Computed values

With LAK on r2SCAN geometries, we obtain for a Ga atom (neighbours O at 1.84, 1.84 and 1.89 Å; nearest metal Zn at 2.83 Å; 1.85 Å from the defect) with the most spin in its sphere at an O vacancy holding one H (charge 0; as H on metal; the missing O was bonded to 2 In, 1 Ga and 1 Zn; nearest metals Zn at 1.7 Å, Ga at 1.9 Å, In at 2.3 Å, In at 2.6 Å and In at 3.9 Å) in amorphous InGaZnO4 of low density (5.24 g/cm³) (remark: a learned potential made the glass; this form is never the stable one in HSE06) a s contribution to the local spin moment in the PAW sphere of 0.085 electrons, a p spin population ρp inside the atom's PAW sphere of 0.091 electrons and a d contribution to the atomic spin moment inside the PAW sphere of 0.006 electrons.
Calculations on a Zn atom (neighbours O at 1.95, 1.97, 2.00 and 2.12 Å; nearest metal Zn at 2.82 Å; 4.72 Å from the defect) at an O vacancy holding one H (charge 0; as H on metal; the missing O was bonded to 1 In, 2 Ga and 1 Zn; nearest metals Zn at 1.7 Å, Ga at 1.9 Å, Ga at 2.3 Å, In at 2.7 Å and Ga at 3.2 Å) in amorphous In-Ga-Zn oxide (In:Ga:Zn = 1:3:6) with HSE06 on r2SCAN geometries (remark: a learned potential made the glass; it may ionize in a larger cell; this form is never the stable one in HSE06) yield a s contribution to the local spin moment in the PAW sphere of 0.010 electrons, a p spin population ρp inside the atom's PAW sphere of 0.014 electrons and a d contribution to the atomic spin moment inside the PAW sphere of 0.014 electrons.
With r2SCAN, we obtain for a Zn atom (neighbours O at 1.91, 1.94, 1.98 and 2.02 Å; nearest metal Zn at 2.94 Å; 4.19 Å from the defect) at an O vacancy (charge +1; the missing O was bonded to 2 Ga and 2 Zn; nearest metals Zn at 1.8 Å, Zn at 1.8 Å, Ga at 2.1 Å, Ga at 2.4 Å and Ga at 3.5 Å) in amorphous Ga-Zn oxide (Ga:Zn = 2:1) (remark: a learned potential made the glass; this form is never the stable one in HSE06) a s contribution to the local spin moment in the PAW sphere of 0.006 electrons, a p spin population ρp inside the atom's PAW sphere of 0.004 electrons and a d contribution to the atomic spin moment inside the PAW sphere of 0.001 electrons.
With LAK on r2SCAN geometries, we obtain for an H atom (neighbours Zn at 1.64 Å (which has 3 O), In at 2.15 Å (4 O); nearest O at 2.78 and 2.79 Å) at an O vacancy holding one H (charge 0; as H on metal; the missing O was bonded to 2 In and 2 Zn; nearest metals In at 1.9 Å, Zn at 2.2 Å, In at 2.3 Å, Zn at 2.3 Å and In at 3.3 Å) in amorphous In-Ga-Zn oxide (In:Ga:Zn = 4:2:3) (remark: a learned potential made the glass; this form is never the stable one in HSE06) a s contribution to the local spin moment in the PAW sphere of 0.026 electrons.
Calculations on an H atom (neighbours Zn at 1.75 Å (which has 5 O), Zn at 1.77 Å (4 O); nearest O at 2.44 and 2.54 Å) at an O vacancy with one H 2.0 Å away (charge 0; as H on metal; the missing O was bonded to 2 In and 2 Zn; the metals nearest to the vacant site are Zn at 1.9 Å, In at 2.0 Å, In at 2.2 Å, Zn at 3.0 Å and Zn at 3.3 Å) in amorphous In-Zn oxide (In:Zn = 1:2) with HSE06 on r2SCAN geometries (remark: a learned potential made the glass; it may ionize in a larger cell; this form is never the stable one in HSE06) yield a s contribution to the local spin moment in the PAW sphere of 0.026 electrons.
With LAK on r2SCAN geometries, we obtain for an In atom (neighbours O at 2.04, 2.06, 2.20, 2.25, 2.43 and 2.45 Å; nearest metal Zn at 2.94 Å; 5.48 Å from the defect) at an O vacancy with one H 4.0 Å away (charge 0; as H on metal; the missing O was bonded to 3 In and 1 Ga; the metals nearest to the vacant site are In at 1.8 Å, In at 1.9 Å, In at 2.5 Å, In at 3.3 Å and In at 3.4 Å) in amorphous In-Ga-Zn-O (In:Ga:Zn = 4:1:1) (remark: a learned potential made the glass; it may ionize in a larger cell; this form is never the stable one in HSE06) a s contribution to the local spin moment in the PAW sphere of 0.002 electrons, a p spin population ρp inside the atom's PAW sphere of 0.001 electrons and a d contribution to the atomic spin moment inside the PAW sphere of 0.001 electrons.
With r2SCAN, we obtain for an H atom (neighbours Ga at 1.55 Å (which has 3 O), In at 1.95 Å (6 O); nearest O at 2.33 and 2.38 Å) at an O vacancy with one H 3.1 Å away (charge 0; as H on metal; the missing O was bonded to 1 In and 2 Ga; the metals nearest to the vacant site are Ga at 1.9 Å, Ga at 2.2 Å, In at 2.2 Å, Ga at 2.6 Å and Ga at 3.5 Å) in amorphous indium gallium oxide with an atomic In:Ga ratio of 1:1 (remark: a learned potential made the glass; it may ionize in a larger cell; this form is never the stable one in HSE06) a s contribution to the local spin moment in the PAW sphere of 0.002 electrons.
Calculations on a Ga atom (neighbours O at 1.82, 1.85, 1.85 and 1.92 Å; nearest metal In at 3.01 Å; 4.56 Å from the defect) at an O vacancy with one H 2.4 Å away (charge 0; as H on metal; the missing O was bonded to 2 In, 1 Ga and 1 Zn; the metals nearest to the vacant site are In at 2.0 Å, In at 2.1 Å, Ga at 2.2 Å, Zn at 2.5 Å and Zn at 3.6 Å) in amorphous In-Ga-Zn-O (In:Ga:Zn = 1:3:2) with r2SCAN (remark: a learned potential made the glass; this form is never the stable one in HSE06) yield a s contribution to the local spin moment in the PAW sphere of 0.007 electrons, a p spin population ρp inside the atom's PAW sphere of 0.008 electrons and a d contribution to the atomic spin moment inside the PAW sphere of 0.001 electrons.
With LAK on r2SCAN geometries, we obtain for an In atom (neighbours O at 2.08, 2.09, 2.10, 2.14 and 2.20 Å; nearest metal In at 3.16 Å; 4.67 Å from the defect) at an O vacancy (charge +1; the missing O was bonded to 2 In and 1 Ga; nearest metals Ga at 1.7 Å, In at 2.3 Å, In at 2.4 Å, In at 3.1 Å and Ga at 3.5 Å) in amorphous indium gallium oxide with an atomic In:Ga ratio of 3:1 (remark: a learned potential made the glass; this form is never the stable one in HSE06) a s contribution to the local spin moment in the PAW sphere of 0.002 electrons, a p spin population ρp inside the atom's PAW sphere of 0.001 electrons and a d contribution to the atomic spin moment inside the PAW sphere of 0.001 electrons.
With LAK on r2SCAN geometries, we obtain for a Zn atom (neighbours O at 1.93, 1.95 and 2.02 Å; H at 1.75 Å; nearest metal Zn at 2.67 Å; 1.75 Å from the defect) at an O vacancy with one H 3.3 Å away (charge 0; as H on metal; the missing O was bonded to 4 Zn; the metals nearest to the vacant site are In at 1.8 Å, Zn at 2.0 Å, Zn at 2.1 Å, In at 2.5 Å and Zn at 3.4 Å) in amorphous indium zinc oxide with an atomic In:Zn ratio of 1:5 (remark: a learned potential made the glass; it may ionize in a larger cell; this form is never the stable one in HSE06) a s contribution to the local spin moment in the PAW sphere of -0.003 electrons, a p spin population ρp inside the atom's PAW sphere of 0.001 electrons and a d contribution to the atomic spin moment inside the PAW sphere of 0.007 electrons.
Calculations on a Ga atom (neighbours O at 1.88, 1.91, 1.91, 1.98 and 2.01 Å; nearest metal Zn at 2.83 Å; 4.62 Å from the defect) at an O vacancy (charge +1; the missing O was bonded to 3 Ga and 1 Zn; nearest metals Ga at 1.7 Å, Ga at 1.9 Å, Ga at 2.3 Å, Zn at 2.4 Å and Ga at 3.1 Å) in amorphous gallium zinc oxide with an atomic Ga:Zn ratio of 1:2 with r2SCAN (remark: a learned potential made the glass; this form is never the stable one in HSE06) yield a s contribution to the local spin moment in the PAW sphere of 0.002 electrons, a p spin population ρp inside the atom's PAW sphere of 0.003 electrons and a d contribution to the atomic spin moment inside the PAW sphere of 0.002 electrons.
With HSE06 on r2SCAN geometries, we obtain for an O atom (neighbours Zn at 1.90 Å (which has 4 O), Zn at 1.94 Å (4 O), Zn at 2.06 Å (4 O), In at 2.28 Å (4 O); 3.19 Å from the defect) at an O vacancy with one H 4.7 Å away (charge 0; as H on metal; the missing O was bonded to 1 In and 2 Zn; the metals nearest to the vacant site are In at 1.6 Å, Zn at 2.2 Å, Zn at 2.4 Å, Zn at 3.1 Å and Ga at 3.4 Å) in amorphous In-Ga-Zn oxide (In:Ga:Zn = 1:1:2) (remark: a learned potential made the glass; it may ionize in a larger cell; this form is never the stable one in HSE06) a s contribution to the local spin moment in the PAW sphere of 0.008 electrons and a p spin population ρp inside the atom's PAW sphere of 0.081 electrons.
With r2SCAN, we obtain for a Zn atom (neighbours O at 1.88, 1.94 and 1.96 Å; nearest metal Zn at 2.86 Å; 1.74 Å from the defect) at an O vacancy with one H 4.0 Å away (charge 0; as H on metal; the missing O was bonded to 4 Zn; the metals nearest to the vacant site are Zn at 1.7 Å, Zn at 1.9 Å, Zn at 2.0 Å, In at 2.5 Å and Zn at 3.2 Å) in amorphous In-Ga-Zn-O (In:Ga:Zn = 5:1:6) (remark: a learned potential made the glass; it may ionize in a larger cell; this form is never the stable one in HSE06) a s contribution to the local spin moment in the PAW sphere of 0.028 electrons, a p spin population ρp inside the atom's PAW sphere of 0.033 electrons and a d contribution to the atomic spin moment inside the PAW sphere of 0.011 electrons.
Calculations on a Ga atom (neighbours O at 1.84, 1.85, 1.87 and 1.91 Å; nearest metal Ga at 3.09 Å; 3.48 Å from the defect) at an O vacancy with one H 4.3 Å away (charge 0; as H on metal; the missing O was bonded to 3 Ga; the metals nearest to the vacant site are Ga at 1.7 Å, Zn at 2.0 Å, In at 2.1 Å, Ga at 3.1 Å and Zn at 3.4 Å) in amorphous In-Ga-Zn-O (In:Ga:Zn = 1:4:1) with HSE06 on r2SCAN geometries (remark: a learned potential made the glass; this form is never the stable one in HSE06) yield a s contribution to the local spin moment in the PAW sphere of 0.002 electrons, a p spin population ρp inside the atom's PAW sphere of 0.003 electrons and a d contribution to the atomic spin moment inside the PAW sphere of 0.001 electrons.
With r2SCAN, we obtain for a Ga atom (neighbours O at 1.84, 1.85 and 1.89 Å; nearest metal Zn at 2.94 Å; 1.62 Å from the defect) with the most spin in its sphere at an O vacancy with one H 3.2 Å away (charge 0; as H on metal; the missing O was bonded to 2 Ga and 1 Zn; the metals nearest to the vacant site are Ga at 1.6 Å, Zn at 1.7 Å, Zn at 2.6 Å, Ga at 3.1 Å and Ga at 3.2 Å) in amorphous gallium zinc oxide with an atomic Ga:Zn ratio of 1:1 (remark: a learned potential made the glass; this form is never the stable one in HSE06) a s contribution to the local spin moment in the PAW sphere of 0.102 electrons, a p spin population ρp inside the atom's PAW sphere of 0.119 electrons and a d contribution to the atomic spin moment inside the PAW sphere of 0.006 electrons.
With r2SCAN, we obtain for an H atom (neighbours Ga at 1.61 Å (which has 3 O), Zn at 1.92 Å (3 O); nearest O at 2.77 and 2.78 Å) at an O vacancy holding one H (charge 0; as H on metal; the missing O was bonded to 2 Ga and 1 Zn; nearest metals Ga at 1.7 Å, Zn at 2.0 Å, Ga at 2.9 Å, Zn at 3.0 Å and Zn at 3.3 Å) in amorphous Ga-Zn oxide (Ga:Zn = 1:5) (remark: a learned potential made the glass; it may ionize in a larger cell; this form is never the stable one in HSE06) a s contribution to the local spin moment in the PAW sphere of 0.005 electrons.